Calculated properties

formula, symmetry, case, method, remark, result
Co(acac)2/purge/O₂/purge/CH₃OH/purge recipe for thermal ALD of Co on Co(0001), -, "doses: 10 Pa for 2 s then 100 Pa for 10 s then 100 Pa for 10 s, with 5 s purges, acac: acetylacetonate", a mean-field microkinetic model on rev-vdW-DF2 (worse than guessing on published processes), "this model missed its lab check; may miss an oxide, with no Hubbard U; the model has no sink for the precursor's carbon, so any that stays limits growth; saturation is unsure, as dense layers rebuild the surface; rests on which adsorbates are assumed to crowd each other; the precursor may go on decomposing, so the real window may end far lower; the film may be impure", "T_low of the atomic layer deposition window, scanned from 50 to 400 °C 175 °C"
reaction C2H2* → 2 CH* on Al/Cu-terminated η2-CuAl(001) (axes b < c < a), -, -, harmonic transition-state theory on rev-vdW-DF2, this method missed its lab check on barriers, log10 of the forward rate constant in s⁻¹ at 200 °C -8.9; log10 of the forward rate constant in s⁻¹ at 300 °C -5.1; log10 of the forward rate constant in s⁻¹ at 400 °C -2.4; base-10 logarithm of the per-site reverse rate constant in s⁻¹ at 300 °C and unit coverages -2.8; base-10 logarithm of the reactive sticking coefficient at 300 °C -4.1
bare Cu(100) surface, -, "ordered monolayer of the thiol C7H8S (R-SH → RS* + ½ H2, R = benzyl)", optB88-vdW on rev-vdW-DF2 geometries, "not checked against measurements; without the metal adatoms that real thiolates bind; a small difference, which magnifies errors", grafting energy per additional molecule between grafting densities of 3.94 and 4.51 nm⁻² (negative = favourable) -1.7 eV; grafting energy per additional molecule between grafting densities of 4.51 and 5.26 nm⁻² (negative = favourable) -1.1 eV
adlayer of MeCp on Si-terminated HfSi(210) (axes b < c < a), -, slab area 2.14 × 10⁻¹⁴ cm² per cell, rev-vdW-DF2, not checked against measurements, "integral formation energy per adsorbate at 3.3 nm⁻², CH₄(g)/H₂(g) references 5.36 eV"
a C vacancy with added H near the interface of nitrided SiO2 on the polar faces of 4H-SiC, -, "3.8 Å into the 4H-SiC from interface 1, the Si face, (0001), of 4H-SiC against nitrided SiO2", HSE, one site in one model; the passivant doesn't stay bonded at the defect; the defect moves or rebonds away from this site; this method missed its lab check, defect level (0/-1) above EV of 4H-SiC 2.38 eV
monoclinic hafnium oxide, No. 14, "point defect Agᵢ, charge 0, spin 1/2, about C1 symmetry, nucleus: Hf with 7 O at 2.09 to 2.32 Å and 1 Ag at 2.57 Å, 2.57 Å from the atom with the most spin", HSE, "hardly checked against measurements for such a metal; this charge is never the stable one; the orbital term is left out, and may be large; the isotropic part lacks core polarization", smallest-magnitude principal value of the ¹⁷⁷Hf hyperfine tensor 3.86 MHz; intermediate-magnitude principal value of the ¹⁷⁷Hf hyperfine tensor 6.08 MHz; principal component of A(¹⁷⁷Hf) with the largest absolute value 25.9 MHz
single antimony atom on the (10-10) face of ruthenium, -, -, GGA-PBEsol, not checked against measurements, adsorption energy relative to the free atom (negative = bound) -5.534 eV
rutile TiO2 with 1 Mg for Ti and 1 W for Ti in 16 formula units, -, "lowest arrangement found, stress-free, space group Fmm2, the ideal rutile cell's axes a ≤ b, single domain at 0 K and fixed strain", DFT-LDA, the same calculation in r2SCAN+rVV10 missed its lab check; functionals disagree on how polar it is; undoped rutile TiO2 comes out much too soft, "εr along c between E = −1 and +1 MV/cm 199; induced polarization P_ind at E = 1 MV/cm (along c, stiffer polarity) 16.86 μC/cm2; stored energy per unit volume at 1 MV/cm applied along c in the stiffer sense 7.55 J/cm³; change in c-axis polarization on applying 1 MV/cm along c with the softer polarity 18.26 μC/cm2; dielectric energy storage density at 1 MV/cm along the more polarizable of the +c and −c directions 8.37 J/cm³"